Task: estimate the r²SCAN result for trigonal KLiRhF6 [P312, No. 149].
Answer: energy above hull 24 meV/atom, cohesive energy 3.88 eV/atom and density 3.21 g/cm³

Q: What does r²SCAN+rVV10 give for KSrRhCl6 [P-31c]?
A: The distance to the next valence band is 0.00 eV.

Task: estimate the r²SCAN result for monoclinic Ti2NiGe2 [C2/m, No. 12].
Answer: elastic constant (C11) 255 GPa, elastic constant (C12) 122 GPa, elastic constant (C13) 81.6 GPa, elastic constant (C22) 228 GPa, elastic constant (C23) 120 GPa and elastic constant (C33) 252 GPa

Task: estimate the r²SCAN shifted to the HSE06 gap result for monoclinic lithium lanthanum orthosilicate [P2_1/c, No. 14].
Answer: refractive index at long wavelengths 1.72, electronic permittivity 2.96, refractive index at 589 nm 1.74, birefringence at long wavelengths 0.038, birefringence at 589 nm 0.041 and Abbe number 57
As measured, LiLaSiO4 (phase not stated) has a refractive index of 1.87 (at 589 nm, middle principal value).